Calculated properties

compound & case & functional & remark & ¹⁷O quadrupolar coupling constant C_Q [MHz] & EFG asymmetry parameter η \\
\hline
amorphous InGaZnO4 & O atom (bonded to 1 In, 2 Ga and 1 Zn; 3.96 Å from the defect) at interstitial H (charge -1; as a hydroxyl; nearest metals Zn at 2.4 Å, Zn at 2.4 Å, Zn at 2.5 Å, In at 2.7 Å and Ga at 2.8 Å) & r²SCAN & such values missed their lab check; a learned potential made the glass; metals trap two of the electrons, and in HSE06 such forms are almost never as stable as charge +1; includes a lasting rearrangement of the glass & 2.98 & 0.47 \\